Calculated properties

| Crystal | Space group | Case | Theory | Remark | La 3d XPS binding energy shift from the pristine host (initial-state approximation, one atom 3.2 Å away from the defect center) [eV] | La 3d XPS binding energy shift from the pristine host (initial-state approximation, one atom 3.3 Å away from the defect center) [eV] | La 3d XPS binding energy shift from the pristine host (initial-state approximation, one atom 5.9 Å away from the defect center) [eV] |
|---|---|---|---|---|---|---|---|
| hexagonal La₂O₃ | P3̄m1, no. 164 | Ge_La-V_La associate, net charge -2 e | r²SCAN | such values missed their lab check, which had only other elements | -0.12 | -0.11 | -0.51 |